At the CHGNet 0.3.0+D3(BJ) (machine-learned potential) level, InAlN$_{2}$ [P3m1] (uniaxial strain ε = +1.5% along [0001]) shows a strain-induced change in total energy of 1.482 meV atom⁻¹ and a uniaxial stress (+ tensile, − compressive) of 2.470 GPa.
According to PET-OMat-S (machine-learned potential), CdFe2O4 [I41/amd] (+1.5% shear strain between [110] and [001]) (remark: doubtful) has a strain-induced change in total energy of 0.550 meV atom⁻¹ and a shear stress component of 1.011 GPa.
At the PBE level, HgZnTe2 [R3m] (+3.6% biaxial strain in the (11-20) plane) shows a strain-induced change in total energy of 17.55 meV atom⁻¹ and an average in-plane stress (tensile positive) of 2.330 GPa.
At the MACE-MPA-0 (machine-learned potential) level, Mg$_{3}$Zn$_{3}$Al$_{4}$N$_{8}$ [C2] (uniaxial strain ε = -1.5% along [010]) shows a strain-induced change in total energy of 1.384 meV atom⁻¹ and a uniaxial stress (+ tensile, − compressive) of -2.586 GPa.
At the r2SCAN+D3(BJ) level, WSeTe [P-3m1] (under biaxial strain of +1% in the (0001) plane) shows a strain-induced change in total energy of 2.660 meV atom⁻¹ and an average in-plane stress (tensile positive) of 1.884 GPa.
According to SevenNet-l3i5+D3(BJ) (machine-learned potential), Sn$_{4}$S$_{7}$Se [Cm] (under biaxial strain of +1.5% in the (100) plane) has a strain-induced change in total energy of 4.216 meV atom⁻¹ and an average in-plane stress (tensile positive) of 1.884 GPa.
At the r²SCAN level, WMoGe$_{2}$Si$_{2}$ [Amm2] (under biaxial strain of +1% in the (001) plane) shows a strain-induced change in total energy of 4.037 meV atom⁻¹ and an average in-plane stress (tensile positive) of 4.463 GPa.
At the GFN1-xTB (tight binding) level, InGa$_{5}$P$_{6}$ [P3m1] (sheared by +3.6% between the [1-100] and [11-20] axes) shows a strain-induced change in total energy of 3.349 meV atom⁻¹ and a shear stress component of 1.336 GPa.
According to PET-OMat-S (machine-learned potential), CdHg3Te4 [P-4m2] (+4.5% shear strain between [100] and [001]) has a strain-induced change in total energy of 4.793 meV atom⁻¹ and a shear stress component of 0.913 GPa.
According to r²SCAN, La$_{2}$Lu$_{2}$N$_{3}$F$_{3}$ [Pm] (under biaxial strain of +1% in the (001) plane) has a strain-induced change in total energy of 1.404 meV atom⁻¹ and an average in-plane stress (tensile positive) of 1.635 GPa.
At the PBEsol level, Pb2SnS2Se [Imm2] (-1% uniaxial strain along [100]) shows a strain-induced change in total energy of 0.550 meV atom⁻¹ and a uniaxial stress (+ tensile, − compressive) of -0.621 GPa.
At the PET-MAD-S 1.6 (machine-learned potential) level, TiNbN$_{2}$ [P4/mmm] (+1.5% (001) biaxial strain, out-of-plane dimension fixed) shows a strain-induced change in total energy of 9.011 meV atom⁻¹ and an average in-plane stress (tensile positive) of 9.020 GPa.
According to PBEsol, CsRbPb$_{2}$Sn$_{2}$O$_{7}$ [P3] (+3% strain along the [1-100] axis, no transverse cell relaxation) (remark: doubtful: the cells may differ in a second way, such as a distortion that only some of them made, so their differences needn't come from the stated change) has a strain-induced change in total energy of 2.623 meV atom⁻¹ and a uniaxial stress (+ tensile, − compressive) of 1.983 GPa.
At the MACE-MPA-0 (machine-learned potential) level, GaSe [I4/mcm] (uniaxial strain ε = +1.2% along [110]) shows a strain-induced change in total energy of 0.522 meV atom⁻¹ and a uniaxial stress (+ tensile, − compressive) of 0.571 GPa.
According to MACE-MPA-0 (machine-learned potential), ZrNbN2 [P4/mmm] (+1% biaxial strain in the (001) plane) has a strain-induced change in total energy of 4.035 meV atom⁻¹ and an average in-plane stress (tensile positive) of 5.396 GPa.
At the vdW-DF-cx level, Li$_{4}$PCl [R-3m] (-4.5% (0001) biaxial strain, out-of-plane dimension fixed) shows a strain-induced change in total energy of 21.53 meV atom⁻¹ and an average in-plane stress (tensile positive) of -4.534 GPa.
At the PBE level, HfZr$_{2}$O$_{6}$ [C2] (uniaxial strain ε = -1% along [001]) shows a strain-induced change in total energy of 0.285 meV atom⁻¹ and a uniaxial stress (+ tensile, − compressive) of -0.332 GPa.
At the MACE-MPA-0 (machine-learned potential) level, FeCoB [Ima2] (under biaxial strain of +1.5% in the (001) plane) shows a strain-induced change in total energy of 5.784 meV atom⁻¹ and an average in-plane stress (tensile positive) of 6.876 GPa.
At the SevenNet-0 (machine-learned potential) level, Fe$_{2}$Co$_{3}$Ag$_{3}$ [P4mm] (uniaxial strain ε = +1.2% along [100]) shows a strain-induced change in total energy of 0.374 meV atom⁻¹ and a uniaxial stress (+ tensile, − compressive) of 0.740 GPa.
According to CHGNet 0.3.0+D3(BJ) (machine-learned potential), Sr$_{2}$NCl [R-3m] (under biaxial strain of -1% in the (0001) plane) has a strain-induced change in total energy of 1.085 meV atom⁻¹ and an average in-plane stress (tensile positive) of -0.815 GPa.
At the PBE level, CsScMo2O8 [P-3m1] (-1% uniaxial strain along [1-100]) shows a strain-induced change in total energy of 0.373 meV atom⁻¹ and a uniaxial stress (+ tensile, − compressive) of -0.607 GPa.
At the r²SCAN level, MgCdZnO$_{3}$ [Cm] (under biaxial strain of +1.5% in the (001) plane) shows a strain-induced change in total energy of 2.592 meV atom⁻¹ and an average in-plane stress (tensile positive) of 2.150 GPa.
At the MACE-MPA-0 (machine-learned potential) level, SnSi5 [I-4m2] (-3.6% uniaxial strain along [100], other dimensions held) shows a strain-induced change in total energy of 12.77 meV atom⁻¹ and a uniaxial stress (+ tensile, − compressive) of -5.064 GPa.
At the MACE-MPA-0 (machine-learned potential) level, SrLa2HfO6 [P21/c] (+2.4% shear strain between [001] and [010]) shows a strain-induced change in total energy of 1.361 meV atom⁻¹ and a shear stress component of 1.169 GPa.
At the rigid-ion Morse (force field) level, Zr$_{3}$GeO$_{8}$ [I-42m] (under biaxial strain of +1.6% in the (001) plane) shows a strain-induced change in total energy of 10.61 meV atom⁻¹ and an average in-plane stress (tensile positive) of 9.303 GPa.
According to PET-OMAD-S (machine-learned potential), Pt$_{4}$SiGe$_{3}$ [Pm] (under biaxial strain of +2% in the (100) plane) has a strain-induced change in total energy of 5.650 meV atom⁻¹ and an average in-plane stress (tensile positive) of 2.843 GPa.
At the CHGNet 0.3.0 (machine-learned potential) level, Ag$_{2}$Cu$_{3}$AuSn$_{2}$ [Pm] (under biaxial strain of -0.5% in the (001) plane) (remark: doubtful: it relaxed to a cell whose proportions differ from the given one's by over 8%) shows a strain-induced change in total energy of 0.195 meV atom⁻¹ and an average in-plane stress (tensile positive) of -0.315 GPa.
At the PET-MAD-S 1.6 (machine-learned potential) level, Sn$_{2}$SiGeO$_{8}$ [Immm] (under biaxial strain of -0.75% in the (001) plane) shows a strain-induced change in total energy of 2.699 meV atom⁻¹ and an average in-plane stress (tensile positive) of -5.636 GPa.
According to PBEsol+D3(BJ), Bi$_{2}$Te$_{2}$S [R-3m] (under biaxial strain of +1.2% in the (0001) plane) has a strain-induced change in total energy of 1.944 meV atom⁻¹ and an average in-plane stress (tensile positive) of 0.882 GPa.
According to PET-MAD-S 1.6 (machine-learned potential), GeSi2C2 [R3m] (+1.6% biaxial strain in the (0001) plane, other dimensions held) has a strain-induced change in total energy of 7.201 meV atom⁻¹ and an average in-plane stress (tensile positive) of 5.630 GPa.
At the MACE-MPA-0 (machine-learned potential) level, Cd$_{5}$S$_{2}$Se$_{3}$ [C2/m] (sheared by +4.5% between the [100] and [010] axes) shows a strain-induced change in total energy of 4.060 meV atom⁻¹ and a shear stress component of 1.266 GPa.
According to MACE-MPA-0 (machine-learned potential), kagome LuMn$_{6}$Sn$_{6}$ [P6/mmm] (under biaxial strain of +2% in the (0001) plane) has a strain-induced change in total energy of 6.656 meV atom⁻¹ and an average in-plane stress (tensile positive) of 2.765 GPa.